Crystal	Space group	Case	Method	Remark	Result
4H-SiC	P63mc	Mg on Si's site next to interstitial F, 4H polytype, charge 0, Cs symmetry, local vibrational mode: the 3rd highest of 6, in a phonon gap	DFT-r2SCAN	its lab check passed, but had no case like this	ν_harm 710 1/cm; harmonic vibrational wavenumber after ²⁴Mg → ²⁶Mg substitution of the defect Mg atom 707 1/cm
bare α-Al2O3(0001)	-	band of the antisymmetric N-C stretch of CH3 bonded to N (the lower in wavenumber of 2 such; one mode per cell) at the reacting site after the step SiMe2(NMe2)2 → SiMe2(NMe2)* + NMe2*, 1.4 nm² cell	r2SCAN+rVV10	such values missed their lab check in r2SCAN+rVV10; other bonds also changed, which the equation doesn't show; the product may have lower forms	ν̃_harm 1035 1/cm
Ir(111) with no preadsorbed species	-	band of the antisymmetric C-H stretch of CH3 bonded to Al (2 modes per cell) at the reacting site before the step Cl* + AlMe2* → AlMe2Cl (earlier: AlMe2Cl monomer dissociates at its bond to Cl), cell area 1.0 nm²	rev-vdW-DF2	such values missed their lab check in r2SCAN+rVV10	intensity-weighted ⟨ν̃_harm⟩ 3016 1/cm
a-InGaZnO4 surface at a coverage of 6.9 OH/nm²	-	band of the Ga-O stretch of OH bonded to Ga (mixed with the Al-C stretch of CH3 bonded to Al; the higher in wavenumber of 2 such; 2 modes per cell) at the reacting site after the step O-H* + O-AlMe2* → (O)2AlMe* + CH4 (earlier: AlMe3 monomer binds at O-H and loses Me as CH4), cell area 1.2 nm²	DFT-PBEsol	such values missed their lab check in r2SCAN+rVV10; one small patch, and a learned potential made the glass; another conformer than in r2SCAN+rVV10; the product may have lower forms	intensity-weighted ⟨ν̃_harm⟩ 677 1/cm
hydroxylated (-111) surface of monoclinic HfO2 with 2.3 terminal OH/nm² and 2.3 bridging OH/nm²	-	band of the O-H stretch of hydrogen-bonded OH bonded to two Hf (the lower in wavenumber of 2 such; one mode per cell) at the reacting site after the step O-H* + MoOCl4 → O-MoOCl3* + HCl, cell area 1.3 nm²	DFT-PBEsol	such values missed their lab check in r2SCAN+rVV10; other bonds also changed, which the equation doesn't show; the product may have lower forms	ν̃_harm 3114 1/cm
Si	-	nitrogen interstitial adjacent to a sulfur substitutional, charge 0, Cs symmetry, local vibrational mode: the 2nd highest of 3	RPBE at r2SCAN's lattice	may depend on the cell's size and k-points	ν_harm 658 1/cm
amorphous Si3N4 slab bearing 4.3 NH2 and 4.3 NH per square nanometer of surface	-	band of the N-H stretch of NH bonded to Hf and Si (one mode per cell) at the reacting site after the step N-H* + HfCl4 → N-HfCl3* + HCl, cell area 1.2 nm²	DFT-PBEsol	such values missed their lab check in r2SCAN+rVV10; one small patch, and a learned potential made the glass; the product may have lower forms	ν̃_harm 3456 1/cm
amorphous SiO2 with 4.1 OH per nm²	-	band of the Si-O stretch of OH bonded to Si (mixed with the motion of the slab's own bonds; the higher in wavenumber of 2 such; 4 modes per cell) at the reacting site before the step O-H* + O-MoOCl3* → (O)2MoOCl2* + HCl (earlier: MoOCl4 binds at O-H and loses Cl as HCl), 1.5 nm² cell	r2SCAN+rVV10	such values missed their lab check in r2SCAN+rVV10; one small patch, and a learned potential made the glass	intensity-weighted ⟨ν̃_harm⟩ 1022 1/cm; harmonic wavenumber with deuterium substituted for hydrogen 1003 1/cm
bare GaN(10-10)	-	band of the Mo-O stretch of O bonded to Ga and Mo (one mode per cell) at the reacting site after the step MoO2Cl2 → MoO2Cl* + Cl*, 1.0 nm² cell	DFT-PBEsol	the product may have lower forms	ν̃_harm 792 1/cm
W(110) with no preadsorbed species	-	band of the skeletal bend at C bonded to three C and Ru (the 3rd highest in wavenumber of 3 such; 2 modes per cell) at the reacting site after the step Ru(dmbd)(CO)3 → Ru(dmbd)(CO)2* + CO* (dmbd = 2,3-dimethylbutadiene), cell area 1.1 nm²	DFT-PBEsol	such values missed their lab check in r2SCAN+rVV10; the product may have lower forms	intensity-weighted ⟨ν̃_harm⟩ 429 1/cm
clean (100) face of germanium with p(2×2)-ordered buckled dimers	-	band of the Mo-O stretch of O bonded to Mo (one mode per cell) at the reacting site before the step MoO2Cl* → MoO2* + Cl* (earlier: MoO2Cl2 dissociates at its bond to Cl), cell area 1.3 nm²	r2SCAN+rVV10	-	ν̃_harm 983 1/cm
ordered Hf0.5Zr0.5O2	Pc, #7	hydrogen interstitial adjacent to a tungsten-for-hafnium substitution, polar orthorhombic phase, Hf and Zr in alternate (001) planes, charge -1, C1 symmetry, local vibrational mode: the 2nd highest of 3	DFT-r2SCAN	-	ν_harm 1485 1/cm; harmonic wavenumber with deuterium substituted for the hydrogen atom of the defect 1062 1/cm
c-In2O3	-	oxygen self-interstitial adjacent to a titanium-for-indium substitution, charge +2, C1 symmetry, local vibrational mode: the only one found about its light atoms, mainly a stretch of O-O	HSE06 at r2SCAN's lattice	its lab check passed, but had no case like this; further local modes may be missing	ν_harm 1287 1/cm
Mo(110) with no preadsorbed species	-	band of the bend of SiH bonded to four Mo (the higher in wavenumber of 2 such; one mode per cell) at the reacting site before the step SiH2* → SiH* + H* (earlier: SiH4 dissociates at its bond to H, then the fragment gives H to the face), cell area 1.1 nm²	r2SCAN+rVV10	such values missed their lab check in r2SCAN+rVV10	ν̃_harm 599 1/cm; harmonic wavenumber with deuterium substituted for hydrogen 440 1/cm
(NH2 + H)/AlN(10-10) at full coverage (one NH2 atop each surface Al, one H atop each surface N)	-	band of the symmetric N-H stretch of NH2 bonded to Hf (2 modes per cell) at the reacting site after the step N-H* + N-Hf(NH2)3* → (N)2Hf(NH2)2* + NH3 (earlier: HfCl4 binds at N-H and loses Cl as HCl, then NH3 replaces the grafted group's Cl with NH2, releasing HCl (three times)), cell area 0.9 nm²	rev-vdW-DF2	the product may have lower forms	intensity-weighted ⟨ν̃_harm⟩ 3372 1/cm
Ru(0001), with a quarter layer of O in hcp hollows (2×2)	-	band of the symmetric C-H stretch of CH3 bonded to Ru (one mode per cell) at the reacting site after the step Pt(MeCp)Me3 → Pt(MeCp)Me2* + Me*, 1.0 nm² cell	r2SCAN+rVV10	such values missed their lab check in r2SCAN+rVV10; the product may have lower forms	ν̃_harm 2989 1/cm; band position with Morse anharmonic correction 2856 1/cm; harmonic wavenumber with deuterium substituted for hydrogen 2137 1/cm
cassiterite (SnO2)	-	nitrogen-for-oxygen substitution adjacent to an indium-for-tin substitution, charge +3, C1 symmetry, further mode above the host's phonon bands: the highest of 2, largest on an O with 1 In, 2 Sn and 1 O as neighbours	DFT-r2SCAN	-	ν_harm 806 1/cm
hydroxylated hexagonal La2O3(0001), with 10.0 OH per nm²	-	band of the O-H stretch of weakly hydrogen-bonded OH bonded to three La (2 modes per cell) at the reacting site after the step O-H* + MoO2Cl2 → O-MoO2Cl* + HCl, 1.2 nm² cell	DFT-PBEsol	such values missed their lab check in r2SCAN+rVV10; one of several forms of this termination; the product may have lower forms	intensity-weighted ⟨ν̃_harm⟩ 3608 1/cm
Rh(111) with no preadsorbed species	-	band of the umbrella of CH3 bonded to Al and Rh (one mode per cell) at the reacting site after the step AlMe3 → AlMe2* + Me*, cell area 1.0 nm²	rev-vdW-DF2	such values missed their lab check in r2SCAN+rVV10; the product may have lower forms	ν̃_harm 1172 1/cm
zinc-blende GaAs	F-43m	N on As's site next to Se on As's site, charge +1, Cs symmetry, local vibrational mode: the highest of 3	RPBE at r2SCAN's lattice	-	harmonic wavenumber for a supercell of 64 lattice sites with single-k-point sampling 463 1/cm
bixbyite Sc2O3	-	hydrogen interstitial adjacent to a scandium vacancy, charge 0, C1 symmetry, local vibrational mode: the highest of 4, mainly a stretch of O-H	DFT-r2SCAN	rough, as the stretch pulls hard on its neighbours	ν_harm 3454 1/cm; harmonic wavenumber with deuterium substituted for the hydrogen atom of the defect 2516 1/cm; harmonic wavenumber after ¹⁶O → ¹⁸O isotopic substitution of one oxygen atom 0.98 Å from the defect's hydrogen 3443 1/cm
monoclinic Ga2O3	-	lithium interstitial, charge +1, Cs symmetry, local vibrational mode: the only one, mainly a stretch of O-Li	HSE06 at r2SCAN's lattice	its lab check passed, but had no case like this	ν_harm 859 1/cm